{"compound": "the reaction CH2CH* → CH2* + CH* on Si-terminated TiSi(210) (axes b < c < a)", "method": "rev-vdW-DF2", "length of the breaking C-C bond at the TS [Å]": 2.08, "imaginary frequency of the transition state (magnitude, rigid slab) [cm⁻¹]": 511, "Q_ads^TS (Bader, net) [e]": -1.85, "ΔZPE‡ (forward) [eV]": -0.09}
{"compound": "an isolated pair of neutral I and Ba atoms", "system": "lowest electronic state found, head-on collision, by centre-of-mass energy", "method": "scalar-relativistic MP2", "remark": "not checked against measurements", "r_min at 3000 eV [Å]": 0.539}
{"compound": "gas-phase reaction InMe(OMe)2 → InMe(OMe) + OMe", "method": "ωB97M(2)//PBE0-D3(BJ)", "remark": "not checked against measurements", "BDE at 298 K [kJ/mol]": 306.0}
{"compound": "gas-phase reaction Ti(C5Me5)(OMe)3 + H2 → TiH(OMe)3 + C5Me5H", "method": "transition-state theory on PBE0-D3(BJ)", "remark": "not checked against measurements", "log10 of the pseudo-first-order rate constant in s⁻¹ at 100 Pa of co-reactant and 200 °C": -20.4, "log10 of the pseudo-first-order rate constant in s⁻¹ at 100 Pa of co-reactant and 300 °C": -16.3, "log10 of the pseudo-first-order rate constant in s⁻¹ at 100 Pa of co-reactant and 400 °C": -13.4}
{"compound": "an intermediate of the gas-phase reaction Al(CH3CH(CH3)O)(CH3)2 + HOSiH2OSiH2OH → Al(OSiH2OSiH2OH)(CH3CH(CH3)O)(CH3) + CH4", "system": "singlet, whose only reacting bonds are the old H-O and the new Al-O and the new H-C; path: direct proton transfer from the second OH; second reactant: a molecular model of a pair of neighbouring silanols; surface modeled: silica", "method": "ωB97X-D3(BJ)", "separation of the aluminum and oxygen atoms between which the reaction forms a bond [Å]": 2.01, "Mayer bond order for the aluminum–oxygen bond established in the course of the reaction": 0.50, "separation of the hydrogen and carbon atoms between which the reaction forms a bond [Å]": 1.10, "Mayer bond order for the hydrogen–carbon bond established in the course of the reaction": 0.98, "separation of the hydrogen and oxygen atoms between which the reaction forms a bond [Å]": 3.34, "Mayer bond order for the hydrogen–oxygen bond established in the course of the reaction": 0.00}
{"compound": "h-BN-like GaN with 16.7% Y substitution on the cation sublattice, layers constrained to be planar", "system": "fully relaxed, single Ga40Y8N48 SQS", "method": "DFT (PBEsol)", "remark": "not checked against measurements", "ΔE vs. wurtzite (B4) [meV per formula unit]": 331.8}
{"compound": "SiC", "space_group": "P63mc", "system": "recoiling Si atom, 4H polytype, on one of the polytype's inequivalent sites, bonded to 4 C, 192-atom cell at 0 K, kicked about 3° off the line of one of its bonds, away from that neighbour, 69° from pointing at a bonded neighbour, 69° from the c axis, on a line that passes 1.6 Å from the C atom 3.2 Å ahead", "method": "r2SCAN molecular dynamics", "highest kinetic energy reached by any atom except the primary knock-on atom after a recoil of 11.9 eV [eV]": 3.1, "highest kinetic energy reached by any atom except the primary knock-on atom after a recoil of 14.3 eV [eV]": 4.0, "highest kinetic energy reached by any atom except the primary knock-on atom after a recoil of 17.2 eV [eV]": 5.2, "highest kinetic energy reached by any atom except the primary knock-on atom after a recoil of 20.6 eV [eV]": 7.1, "highest kinetic energy reached by any atom except the primary knock-on atom after a recoil of 22.6 eV [eV]": 8.6, "highest kinetic energy reached by any atom except the primary knock-on atom after a recoil of 24.8 eV [eV]": 1.6}
{"compound": "Mo6 S8 Sb1", "space_group": "R-3", "system": "geometry optimized at the r²SCAN level", "method": "DFT (PBEsol)", "average carrier speed at the Fermi level [×10⁵ m/s]": 2.01}
{"compound": "corundum-type Ga2O3", "system": "Cl interstitial defect, Δμi = 0 for all elements, relative to the elemental phases", "method": "r2SCAN with HSE06 band edges", "remark": "a lower state may be missing; not checked against measurements", "formation energy (EF = Eg/2) [eV]": 6.18, "ground-state defect charge for EF − EV = Eg/2 [e]": 1}
{"compound": "amorphous SiO2 with 4.1 OH/nm²", "system": "reaction O-H* + Mo(cht)(CO)3 → O-Mo(CO)3(cht·H)* (Mo(cht)(CO)3 = tricarbonyl(cycloheptatriene)molybdenum) at a full inhibitor layer of (dimethylamino)trimethylsilane (bound by SiMe3(NMe2) + H* → SiC3H9* + C2H7N; 2.8 per nm²), in-plane cell area 1.45 nm², pressure of the gas 10 Pa", "method": "transition-state theory on ωB97M-V//r2SCAN+rVV10", "remark": "not checked against measurements; an upper limit; from a constrained structure, not a true saddle; one patch of a glass that a learned potential made; the final products' energy is unknown; the slab has a lower form; the true top may be higher; with estimated vibrations", "log10 of the net rate per site in s⁻¹ at 150 °C, ignoring competing reactions": -23.0, "log10 of the net rate per site in s⁻¹ at 250 °C, ignoring competing reactions": -18.9, "log10 of the net rate per site in s⁻¹ at 350 °C, ignoring competing reactions": -16.1}
{"compound": "wurtzite GaN", "space_group": "P63mc", "system": "interstitial F, in its lowest form at each charge", "method": "hybrid DFT (HSE06)", "remark": "not checked against measurements", "relaxation volume ΔV_rel of the -1 charge state, Fermi energy at the valence band edge [Å3]": 8.3, "relaxation volume for q = -1, EF at the CBM [Å3]": 2.2, "dE_f/dε_∥ ((001) biaxial strain, tension positive, charge state -1, EF = E_VBM) [meV/%]": -131, "∂E_form/∂ε for [100] uniaxial loading with free lateral relaxation, tensile strain positive, charge -1, Fermi energy at the VBM [meV/%]": -44}
{"compound": "bare a-InGaZnO4", "system": "C atom (in CH3; bonded to 3 H, and to Ga of the surface) of reacted GaMe3 (split into C2H6Ga (on O) and CH3 (on Ga)), adsorption density 0.86 nm⁻²", "method": "r2SCAN ΔSCF on r2SCAN+rVV10 geometries", "remark": "its lab check passed, but had no case like this; one small patch, and a learned potential made the glass; other products may be lower", "C 1s XPS peak position on a binding-energy scale zeroed at the adsorbate-free surface's vacuum level and calibrated with one measured line [eV]": 289.06}
{"compound": "gas-phase dissociative ionization e⁻ + Zn(EtCp) → Zn + EtCp⁺ + 2 e⁻", "method": "B2GP-PLYP-D3(BJ)//ωB97X-D3(BJ)", "remark": "not checked against measurements; a ground state's spin is unsure", "thermochemical threshold Eth(0 K) [eV]": 8.45}
{"compound": "solid Hf(C6H10NO2)2(OtBu)2 (C6H10NO2 has SMILES CC([O-])=CC(=O)N(C)C)", "system": "molecular crystal, SG C2/c, 2 f.u./primitive cell, hypothetical packing modeled on the Ti analog", "method": "r2SCAN-D4//rev-vdW-DF2", "remark": "the same calculation in rev-vdW-DF2 missed its lab check on differences between like compounds", "electronic energy change on sublimation (no vibrational terms) [kJ/mol]": 141.9, "Δ_subH at 298 K (approximated by static Δ_subE − 2RT) [kJ/mol]": 137.0, "static sublimation energy (D4 dispersion term only) [kJ/mol]": 86.6}
{"compound": "the reaction MoOF4* → MoF4* + O* on Mo(321)", "method": "RPBE//rev-vdW-DF2", "remark": "this method puts whole depositions too far uphill", "reaction energy E_rxn, non-interacting separate adsorbates [eV]": -1.07}
{"compound": "Ru", "space_group": "P63/mmc", "system": "solute Ag on the (0001) surface, unreconstructed, with the A step (close-packed, with a square microfacet), on the vicinal (01-19) surface with terraces 10.5 Å wide on average, between A and B steps in turn, one Ag per 8.1 Å of step, with Ag in place of a top-layer Ru atom in the terrace's middle", "method": "DFT (PBEsol)", "height relative to the unrelaxed terrace [Å]": 0.30, "minimum Ag-Ru distance [Å]": 2.78}
{"compound": "•Si≡Si3 defect near the HfO2/Si(001) interface", "system": "0.6 Å into the Si from interface 1, the upper (001) face of Si against HfO2, total charge 0, reaction: Si• + H2O → Si-OH + H", "method": "HISS", "remark": "one path at one site in one model; the released atom ends up bonded, not free; an end point may not be fully relaxed; not checked against measurements", "initial-state energy relative to the isolated neutral dangling bond and gas-phase H2O [eV]": -0.11, "ΔEFS vs. DB⁰ + H2O(g) [eV]": 0.31}
{"compound": "elementary step CH3OH* → CH3O* + H* on F-covered Ir(111) with 13.6 preadsorbed F atoms per nm²", "system": "A = 1.03 nm²", "method": "r2SCAN+rVV10//rev-vdW-DF2", "remark": "the same calculation in rev-vdW-DF2 missed its lab check on clean surfaces' barriers", "ETS − EIS, with the adsorbed reactant as initial state [eV]": 1.91, "Ea of the reverse step, with the products adsorbed apart as the reference [eV]": 0.65, "difference in gas-referenced transition-state energy between the covered and clean surfaces (covered − clean) [eV]": -0.28}
{"compound": "TiSi2O6 in non-crystalline form", "system": "reaction Ti-O + H2O → Ti-OH + H-O of one molecule with one Ti-O bond, at the bond with the most stable TS found", "method": "r2SCAN+rVV10", "remark": "barely checked against measurements; a learned potential made the glass; probably about 0.2 eV too low, to judge by coupled cluster on molecules; the search is unsure in glasses with a metal", "ETS − E(lowest state of the molecule beside the bond) [eV]": 0.51}
{"compound": "Al1 As1", "space_group": "F-43m", "system": "Ge_As at the (110) APB, after shear displacement parallel to the boundary plane, starting from the ideal structure, defect charge q = -1", "method": "PBEsol on r2SCAN geometries", "remark": "not checked against measurements; the reference site may not be converged", "E_seg at the site nearest the fault plane, negative for binding [eV]": -0.453}
{"compound": "third transition state in the aqueous cleavage of the Si-O bond of SiH2(OH)-OSiH3 (a cluster model of hydrogen silsesquioxane) by HF with H3O⁺", "system": "3 further explicit waters, etchant at 1 mol/L, its parts already together, associative path; at this point: H transfer", "method": "ωB97M-V/SMD//B3LYP-D4", "Si-O Wiberg bond order (bond to the leaving group)": 0.44, "IAO charge on the central Si atom [e]": 1.41, "intrinsic atomic orbital (IAO) charge of the departing oxygen [e]": -0.95}
{"compound": "wurtzite Al0.67Sc0.33N with B on 8.33% of the cation sites", "system": "(0001) film at -1% biaxial strain, one quasi-random Al28Sc16B4N48 cell", "method": "r2SCAN+rVV10", "mean net Bader charge of Al [e]": 2.50, "mean net Bader charge of Sc [e]": 1.89, "mean net Bader charge of B [e]": 2.25, "mean net Bader charge of N [e]": -2.27}
{"compound": "gas-phase SnCl4 + AlI3 ligand-exchange product complex before dissociation into SnCl3I and AlClI2", "system": "singlet spin state", "method": "ωB97X-D3(BJ)", "separation of the aluminum and chlorine atoms between which the reaction forms a bond [Å]": 2.15, "Mayer bond order for the aluminum–chlorine bond established in the course of the reaction": 0.96}
{"compound": "polar orthorhombic (Pca21) HfO2 with Sr on 3.12% of the cation sites and compensating vacancies on 1.56% of the O sites", "system": "(001) film, -2% biaxial strain, Hf31SrO63 SQS cell, single domain, axis 1 = long axis, axis 3 ∥ P (fluorite reference)", "method": "r2SCAN+rVV10", "remark": "not checked against measurements", "e33 [C/m²]": -0.89, "e31 [C/m²]": -0.83, "e32 [C/m²]": -1.60, "e15 [C/m²]": -0.05, "e24 [C/m²]": 0.68}